| Compound | Space group | Case | Theory | Remark | Result |
|---|---|---|---|---|---|
| reaction TiCpN* → Ti(Cp)* + N* on N/Ti-terminated TiN(100) | - | - | harmonic transition-state theory on rev-vdW-DF2 | this method missed its lab check on barriers | log10 of the forward rate constant in s⁻¹ (200 °C) -16.9; log10 of the forward rate constant in s⁻¹ (300 °C) -11.5; log10 of the forward rate constant in s⁻¹ (400 °C) -7.8; log10 of the backward rate constant in s⁻¹ (300 °C, per site at unit coverages) 11.9 |
| otherwise clean GaAs(001)-β2(2×4) | - | reaction PH3(g) + CH3* → PH2* + CH4(g) (exchange with a surface group; the molecule's H atom bonds to the surface group's C atom, and the rest of the molecule stays on the surface) at a surface Ga atom at the trench's edge, a neighbouring As bears H, 2.55 nm² cell | RPBE//r2SCAN+rVV10 | not checked against measurements | activation barrier (from the adsorbed state) 1.52 eV; transition-state energy (relative to the separated reactants) 1.38 eV; reverse barrier (from the adsorbed products) 1.31 eV |
| clean (110)-oriented GaAs surface | - | reaction Mg (adatom) + Ga (top layer) → Mg (top layer) + Ga (adatom) (an adatom's exchange into the top layer), 1.35 nm² simulation cell | transition-state theory on rev-vdW-DF2//r2SCAN+rVV10 | not checked against measurements | log10 of the rate constant of crossing the barrier in s⁻¹ (400 °C) 6.0; log10 of the rate constant of crossing the barrier in s⁻¹ (550 °C) 7.3; log10 of the rate constant of crossing the barrier in s⁻¹ (700 °C) 8.2 |
| the reaction Mo(NH3)(CO)5* → Mo(NH3)(CO)4* + CO* on Mo/N-terminated β-Mo2N(001) | - | - | optB88-vdW//rev-vdW-DF2 | the same calculation in rev-vdW-DF2 missed its lab check; an earlier saddle may be higher; the saddle is mainly another motion than the bond's breaking | activation barrier from the adsorbed reactant 0.52 eV |
| reaction SiI* + H* → HI* + Si* on Si-terminated TiSi(210) (axes b < c < a) | - | - | RPBE//rev-vdW-DF2 | the saddle is only one stage's, and another may be higher; DFT didn't follow the whole path | activation barrier from the separately adsorbed reactants 1.64 eV |
| gas-phase ion-pair formation e⁻ + InH2(OSiMe3) → InH2⁺ + OSiMe3⁻ + e⁻ | - | - | PBE0-D3(BJ)//ωB97X-D3(BJ) | not checked against measurements | thermochemical threshold energy at 0 K 7.91 eV |
| Sc adatom on Al/Sc-terminated C15 Al2Sc(110) | - | ideal surface with the energetically preferred termination | DFT-PBEsol | not checked against measurements; its lowest form is Sc on Al's site plus Al adatom; uses lower magnetic states in which it wasn't relaxed; this ideal face wouldn't be stable in equilibrium | effective formation energy (against the bulk, stoichiometric crystal at 300 °C) 0.68 eV |
| gaseous MoCl3(NCMe)⁺ | - | triplet, cation of: (acetonitrile)trichloromolybdenum | PBE0-D3(BJ)//ωB97X-D3(BJ) | the singlet is spin-contaminated, so the true gap is probably about twice this | electronic energy of the singlet relative to the triplet 0.33 eV |
| bare amorphous HfO2 surface | - | reaction [C4H9S]* + MoO2Cl2 → Cl* + [C4H9S]MoO2Cl at a full inhibitor layer of butanethiol (bound by BuSH → C4H9S* + H*; 0.8 per nm²), supercell area 1.19 nm², p_gas = 10 Pa | transition-state theory on HSE06-D3(BJ)//r2SCAN+rVV10 | not checked against measurements; in the adsorbed product the ligand only bridges to the surface; one patch of a glass that a learned potential made; with estimated vibrations | Arrhenius activation energy of desorption of the gaseous product (400 °C) 1.63 eV; log10 of the rate constant of desorption of the gaseous product in s⁻¹ (400 °C) 8.1 |
| the reaction Ir(cyclo[C(CHCH3)CHCHCHCH])(cod)* → Ir(cod)* + cyclo[C(CHCH3)CHCHCHCH]* on Ir(111) | - | cod: 1,5-cyclooctadiene | optB88-vdW//rev-vdW-DF2 | this method puts whole depositions too far uphill | reaction energy (each species adsorbed separately) -0.50 eV |
| amorphous TiO2 | - | one H2O molecule | transition-state theory on PBE0-D3(BJ) on r2SCAN+rVV10 geometries | not checked against measurements; a learned potential made the glass; for the intact gas, which may also react with the glass; uncertain by an order of magnitude or more; a real film may be far more permeable; in some cells the gas reacts beyond the saddle, or a lower path may be missing, or the gas only turns or shifts at the saddle | log10 of the permeability in mol/(m s Pa) (dilute gas, 200 °C, median over 5 cells) -33.0; log10 of the permeability in mol/(m s Pa) (dilute gas, 400 °C, median over 5 cells) -28.1 |
| an adlayer of atomic O on Ni(111) | - | 0.85 nm² cell | r2SCAN+rVV10//rev-vdW-DF2 | not checked against measurements; its magnetic state may differ from rev-vdW-DF2's | mean formation energy per adsorbate (10.6 per nm², against O2(g)) -2.11 eV |
| restructured bare (010) surface of β-Ga2O3 following adsorption of 7.3 hydrogen atoms per square nanometer | - | in-plane supercell area: 1.37 nm2 | r2SCAN+rVV10 | a rebuilt layer, which a real surface needn't reach; from a provisional projection | mean ICOHP of the intact back bonds to Ga before the modification (surface O bonded to 1 H of the added atoms) -6.16 eV; mean ICOHP of the intact back bonds to Ga after the modification (surface O bonded to 1 H of the added atoms) -5.07 eV |
| hydrogenated amorphous silicon carbonitride (SiCN:H) with 21% H (modelled as Si46N32C26H28) | - | reaction Si-H + HF → Si-F + H2 of one molecule with one Si-H bond, at one 1.49 Å bond picked as typical, with the attacked Si bonded to H at 1.49, N at 1.81, C at 1.94 and C at 2.13 Å, and the leaving H to 1 Si | rev-vdW-DF2 on r2SCAN+rVV10 geometries | the same calculation in r2SCAN+rVV10 missed its lab check on reaction energies; the glass is a bond-switching model; this glass's gap and easiest reactions may be those of defects | reaction energy (from the free gas and the empty glass, with the by-product removed to the gas, negative if favourable) -1.41 eV |
| amorphous indium-gallium oxide (1:1 In:Ga) | - | O atom (bonded to 1 In and 2 Ga; 2.78 Å from the defect) at interstitial H (charge -1; as H on metal; nearest metals Ga at 1.6 Å, In at 1.9 Å, Ga at 2.7 Å, In at 2.9 Å and Ga at 3.0 Å) | LAK on r2SCAN geometries | such values missed their lab check; a learned potential made the glass; usually not the lowest form at this charge | quadrupole coupling C_Q of ¹⁷O 4.51 MHz |
| hexagonal close-packed ruthenium | - | diffusion of the Mn_Ru-V_Ru complex, path: the lowest for long-range travel | DFT-r2SCAN | a rival form or path lies close; the same calculation in PBEsol missed its lab check | migration volume (positive if pressure raises the barrier) 1.6 Å³; slope of the migration barrier with tensile biaxial strain in the (001) plane -75 meV/%; slope of the migration barrier with tensile strain under uniaxial stress along [100] (minimum over orientations) -56 meV/%; slope of the migration barrier with tensile strain under uniaxial stress along [100] (maximum over orientations) 24 meV/% |
| β-Si3N4 | P63/m | O on N's site, 2c (on the threefold axis) N site, charge +1, no free-carrier scattering, 1e20 defects/cm³ | HSE06 (partly with r2SCAN force constants) + T-matrix and Boltzmann transport | the same calculation in r2SCAN missed its lab check on dopants that give free carriers; the defect's scattering is probably a little low; this method makes the pure crystal's conductivity far too high | mean phonon-defect scattering rate (2 THz) 0.020 ns⁻¹; mean phonon-defect scattering rate (3 THz) 0.34 ns⁻¹; mean phonon-defect scattering rate (4 THz) 0.31 ns⁻¹; mean phonon-defect scattering rate (6 THz) 3.9 ns⁻¹; mean phonon-defect scattering rate (8 THz) 14 ns⁻¹; mean phonon-defect scattering rate (12 THz) 21 ns⁻¹ |
| non-crystalline In–Ga–Zn oxide with [In]:[Ga]:[Zn] = 1:3:2 | - | O atom (neighbours Ga at 1.83 Å (which has 4 O), Zn at 1.93 Å (4 O), Zn at 1.96 Å (4 O); 2.37 Å from the defect) at interstitial H (charge 0; as H on metal; nearest metals Zn at 1.8 Å, Ga at 1.9 Å, Ga at 2.8 Å, Ga at 2.8 Å and Zn at 3.1 Å) | DFT-r2SCAN | a learned potential made the glass; this form is never the stable one in HSE06 | net s spin on the atom (in its PAW sphere) 0.004 electrons; net p spin on the atom (in its PAW sphere) 0.190 electrons |
| Si-N bond-breaking reaction in wet etching of silicon nitride by aqueous HF plus H3O⁺ (cluster model Si(NH2)F2-NHSiH3) | - | with 3 extra water molecules treated explicitly, 1 mol L⁻¹ preassembled etchant, via an associative pathway | ωB97M-V/C-PCM//B3LYP-D4 | this method missed its lab check; probably overstates the barrier, as another protonated group would leave first; ωB97M-V's Si-N barriers are far below those from measured etch rates | Gibbs energy barrier at 25 °C (largest rise from the reactants or any minimum reached first, even off the path) 62.5 kJ/mol; log10 of the Eyring rate per bond in s⁻¹ (25 °C, 1 mol/L of preassociated etchant) 1.8 |
| the gas-phase dissociative electron attachment e⁻ + MoO2(NMe2) → MoO(NMe2)⁻ + O | - | - | PBE0-D3(BJ)//ωB97X-D3(BJ) | not checked against measurements | thermochemical threshold energy at 0 K 5.81 eV |
| bare Cu(111) versus amorphous Al2O3 with 7.2 F per nm² | - | initial uptake of HfCl4 with no inhibitor, under 10 Pa of precursor | transition-state theory on optB88-vdW//r2SCAN+rVV10 (no better than guessing on published processes) | r2SCAN+rVV10 missed its lab check on sticking probabilities; first steps on ideal surfaces, not a film's selectivity; one patch of a glass that a learned potential made; the limits are for a further step that takes 1 s or no time; the slab has a lower form; this approach missed its lab check on selectivity | lower limit of log10 of the uptake rate on Cu(111) over that on fluorinated Al2O3 (150 °C) -8.0; lower limit of log10 of the uptake rate on Cu(111) over that on fluorinated Al2O3 (250 °C) -9.6; lower limit of log10 of the uptake rate on Cu(111) over that on fluorinated Al2O3 (350 °C) -10.6; upper limit of log10 of the uptake rate on Cu(111) over that on fluorinated Al2O3 (150 °C) 0.1; upper limit of log10 of the uptake rate on Cu(111) over that on fluorinated Al2O3 (250 °C) 2.8; upper limit of log10 of the uptake rate on Cu(111) over that on fluorinated Al2O3 (350 °C) 5.2 |
| aqueous half-reaction [WO(OH)3(H2O)2] + H⁺ + e⁻ ⇌ [W(OH)4(H2O)2] | - | - | LC-ωPBE-D3(BJ)/SMD//B3LYP-D4 with no outer waters | the same calculation in ωB97M-V/SMD missed its lab check; the method's mean absolute error on like measurements is 0.44 V | standard reduction potential vs SHE -0.80 V |
| 4-formula-unit SrTiO3 perovskite supercell with 1 Ba substituted for Sr | - | epitaxial (001) film, misfit strain 0%, Pm symmetry | HSE06 on r2SCAN+rVV10 geometries | not checked against measurements; for one orientation of the dopants | calculated band gap 3.51 eV |
| amorphous In-Ga oxide (In:Ga = 1:2) | - | Ga atom (bonded to 4 O; 3.20 Å from the defect) at an O vacancy (charge 0; the missing O was bonded to 4 Ga; nearest metals Ga at 1.8 Å, Ga at 2.1 Å, Ga at 2.3 Å, Ga at 2.3 Å and Ga at 3.2 Å) | LAK on r2SCAN geometries | such values missed their lab check; a learned potential made the glass | quadrupole coupling C_Q of ⁷¹Ga -24.1 MHz |
| non-crystalline In–Ga–Zn oxide with [In]:[Ga]:[Zn] = 5:1:6 | - | In atom (bonded to 4 O at 2.04 to 2.18 Å), quenched structure 3, no defects | HSE06 on r2SCAN geometries | such values missed their lab check, which had only other elements; a learned potential made the glass | quadrupole coupling C_Q of ¹¹⁵In 360 MHz |
| pristine RuAl(110) | - | surface Ru atom (bonded to 6 Al and 4 Ru, and to F of the adsorbate; level with the adsorbate-free surface's top heavy atom) beside adsorbed atomic F, adsorbed at an areal density of 1.00/nm² | PBEsol ΔSCF on r2SCAN+rVV10 geometries | its lab check passed, but had no case like this; its calibration, in a metal, may not carry over | core-level Ru 3d5/2 binding energy (from the Fermi level, calibrated to one measured line) 278.56 eV |
| H at an interstitial site in low-density amorphous InGaZnO4, ρ = 5.24 g cm⁻³ | - | 168-atom cell, configuration 3 | HISS + transition-state theory with r2SCAN prefactors | a learned potential made the glass; the activation energy is too high, to judge by measurements | log10 of the defect's diffusivity in cm²/s (charge +1, at 100 °C) -19.6; log10 of the defect's diffusivity in cm²/s (charge +1, at 200 °C) -15.9; log10 of the defect's diffusivity in cm²/s (charge +1, at 300 °C) -13.5; log10 of the defect's diffusivity in cm²/s (charge +1, at 400 °C) -11.8 |
| MoTe2 | P21/m | r2SCAN structure, axes b < a < c | r2SCAN + spin-orbit coupling + Boltzmann transport with a constant mean free path | the same calculation in r2SCAN missed its lab check; without dispersion, so weakly bound layers or chains may lie too far apart; its Fermi surface is small, so slight doping could change this greatly; so anisotropic that a polycrystal's value can lie far from the mean | ordinary weak-field Hall coefficient at 295 K (negative if electron-like) (averaged over directions) -48.7 ×10⁻¹⁰ m³/C |
| bare Mo(110) | - | reaction benzotriazole → C6H4N3* + H* (by C-H scission), 1.12 nm² cell, gas at 10 Pa | transition-state theory on optB88-vdW//r2SCAN+rVV10 | r2SCAN+rVV10 missed its lab check on sticking probabilities; with estimated vibrations | Arrhenius activation energy of the reaction from the adsorbed state (250 °C) 0.69 eV; log10 of the rate constant of the reaction from the adsorbed state in s⁻¹ (250 °C) 6.6; log10 of the reverse rate constant in s⁻¹ (250 °C) 4.2; log10 of the reaction probability per collision (250 °C) 0.0 |
| trigonal Te | P3121 | O on Te's site, in the growth that favours it most, with chemical potentials relative to the elements of -1.68 eV for O and 0 eV for Te | r2SCAN+rVV10 with HSE06 band edges | an unsure finite-size correction; the defect may not keep this charge in a larger cell; not checked against measurements | formation energy with Fermi level at valence band top (charge +2) 2.37 eV; formation energy with Fermi level at valence band top (charge +1) 2.23 eV |
| amorphous In-Ga-Zn oxide (In:Ga:Zn = 1:4:1) | - | O atom (bonded to 2 Ga and 1 Zn; 3.29 Å from the defect) at interstitial H (charge -1; as a hydroxyl; nearest metals Ga at 2.4 Å, Zn at 2.6 Å, In at 2.8 Å, In at 2.9 Å and Ga at 3.2 Å) | LAK on r2SCAN geometries | such values missed their lab check; a learned potential made the glass; metals trap two of the electrons, and in HSE06 such forms are almost never as stable as charge +1 | quadrupole coupling C_Q of ¹⁷O 4.18 MHz |
| wurtzite gallium nitride | - | Sb dopant on a N site (Sb_N), N↑ − N↓ equivalent to 1 μB at q = +1 and 0 μB at q = 0 | HISS | from an extrapolated curve; such barriers missed their lab check, and real ones can be far lower | classical capture barrier from the configuration-coordinate curves (hole capture at charge 0) 0.25 eV |